a-SiO2 slab with 4.1 surface OH per nm², reaction O-[C3H9Si]* + Mn(iPr-amd)2 → O-Mn(iPr-amd)* + [C3H9Si]iPr-amd (Mn(iPr-amd)2 = bis(N,N'-diisopropylacetamidinato)manganese) at a full inhibitor layer of (dimethylamino)trimethylsilane (bound by SiMe3(NMe2) + H* → SiC3H9* + C2H7N; 2.8 per nm²), 1.45 nm² cell, gas at 10 Pa
functional: transition-state theory on optB88-vdW//r²SCAN+rVV10
remark: not checked against measurements; a higher saddle may lie on the way; an unconfirmed saddle; one patch of a glass that a learned potential made; the slab has a lower form; with estimated vibrations
log10 of the surface reaction rate constant relative to the adsorbed state, k in s⁻¹, T = 250 °C: -24.9

clean (110) facet of W, reaction [C8H18O3P]* + MoCl5 → Cl* + [C8H18O3P]MoCl4* at a full inhibitor layer of octylphosphonic acid (bound by OctPO3H2 → PC8H18O3* + ½ H2; 5.4 per nm²), less one molecule per cell,, 1.48 nm² cell, gas at 10 Pa
functional: transition-state theory on optB88-vdW//r²SCAN+rVV10
remark: not checked against measurements; from a constrained structure, not a true saddle; the adsorbed precursor is ionized, so this holds only at about one per cell; the product can fall back, so it assumes a further step that takes 1 s; the reference layer relaxed to a lower form; with estimated vibrations
common logarithm of the net per-site reaction rate in s⁻¹ at 250 °C, competition from other reactions ignored: 2.5
common logarithm of the net per-site reaction rate in s⁻¹ at 400 °C, competition from other reactions ignored: 0.1
common logarithm of the net per-site reaction rate in s⁻¹ at 550 °C, competition from other reactions ignored: -2.4

a-HfO2 slab with 6.7 surface OH per nm², reaction O-H* + SiCl4 → O-SiCl3* + HCl, 1.19 nm² cell
functional: r²SCAN+rVV10
remark: this method missed its lab check on barriers; a lower path may exist; an adduct forms first, over the path's highest saddle; one patch of a glass that a learned potential made; the saddle may be that of another motion
activation energy from the adsorbed state: 0.79 eV
transition-state energy (relative to the separated reactants, after an earlier step): -0.69 eV
transition-state energy of an earlier step on adsorption (relative to the separated reactants): -0.13 eV

bare TiN(100) surface, dicobalt hexacarbonyl tert-butylacetylene adsorbed on a full inhibitor layer of aniline (bound by aniline → C6H6N* + ½ H2; 4.5 per nm²), 1.78 nm² cell
functional: r²SCAN+rVV10
remark: not checked against measurements
non-dissociative adsorption energy (negative if bound): -0.63 eV

bare Ru(0001), reaction HfCl4 → HfCl3* + Cl* at a full inhibitor layer of pivalic acid (bound by tBuCOOH → C5H9O2* + ½ H2; 3.8 per nm²), less one molecule per cell,, 1.57 nm² cell, gas at 10 Pa
functional: transition-state theory on r²SCAN+rVV10
remark: not checked against measurements; from a constrained structure, not a true saddle; the inhibitors move aside, over an unknown barrier; the rate leaves out the wait in a deeper state, so may be far too fast; the top may be a constrained point on the way into the layer; with estimated vibrations
log10 A (s⁻¹), reaction from the adsorbed state, 250 °C: 12.4

clean (111) facet of Cu, reaction [C4H9S]* + Co(CO)3(NO) → [C4H9S]Co(CO)2(NO)* + CO at a full inhibitor layer of butanethiol (bound by BuSH → C4H9S* + ½ H2; 6.1 per nm²), less one molecule per cell,, 1.48 nm² cell
functional: r²SCAN+rVV10
remark: not checked against measurements
ΔE, separated reactants → adsorbed products: 0.53 eV
overall reaction energy, separated reactants to separated products: 0.59 eV